{"formula": "zirconium dioxide (ZrO2)", "sg": "P4_2/nmc", "case": "Ge(Zr)", "xc": "HSE06", "remark": "this charge state isn't settled", "shortest Ge–O bond length, q = -2 [Å]": 2.23, "displacement of Ge from the lattice site in charge state -2 [Å]": 0.00}
{"formula": "tetragonal BTO", "sg": "P4mm", "case": "Ge(Ba)", "xc": "r2SCAN", "remark": "the perfect host is probably unstable at 0 K", "shortest Ge–O bond length, q = +2 [Å]": 1.83, "displacement of Ge from the lattice site in charge state +2 [Å]": 1.35, "shortest Ge–O bond length, q = +1 [Å]": 1.92, "displacement of Ge from the lattice site in charge state +1 [Å]": 1.09, "shortest Ge–O bond length, q = 0 [Å]": 1.97, "displacement of Ge from the lattice site in charge state 0 [Å]": 0.82}
{"formula": "indium gallium zinc oxide (ZnInGaO4)", "sg": "R3m", "case": "Ge(In)", "xc": "HSE06", "shortest Ge–O bond length, q = +1 [Å]": 1.95, "displacement of Ge from the lattice site in charge state +1 [Å]": 0.00}
{"formula": "HZO (HfZrO4)", "sg": "Cmmm", "case": "Ge(Hf)", "xc": "DD-RSH-CAM", "shortest Ge–O bond length, q = +2 [Å]": 1.77, "displacement of Ge from the lattice site in charge state +2 [Å]": 0.37, "shortest Ge–O bond length, q = +1 [Å]": 1.85, "displacement of Ge from the lattice site in charge state +1 [Å]": 0.17, "shortest Ge–O bond length, q = 0 [Å]": 1.94, "displacement of Ge from the lattice site in charge state 0 [Å]": 0.00}
{"formula": "PZT 50/50 (Pb2ZrTiO6)", "sg": "R3m", "case": "Ge(Pb), at the 3a Wyckoff position with 9 O nearest neighbours, average distance 2.77 Å", "xc": "r2SCAN", "remark": "this charge state isn't settled", "shortest Ge–O bond length, q = +2 [Å]": 1.81, "displacement of Ge from the lattice site in charge state +2 [Å]": 1.54, "shortest Ge–O bond length, q = 0 [Å]": 1.95, "displacement of Ge from the lattice site in charge state 0 [Å]": 0.56}